Simulation summary

Within r2SCAN+rVV10 shifted to the HSE06 gap, cubic Cs2KAsCl6 (space group #225) is found to have a long-wavelength refractive index of 1.83, an ε_∞ of 3.35, a refractive index at 589 nm of 1.88, an Abbe number V_d of 21, an E_onset (direct absorption, α = 1/μm) of 4.32 eV and a calculated offset of the absorption onset above the band gap of 0.00 eV.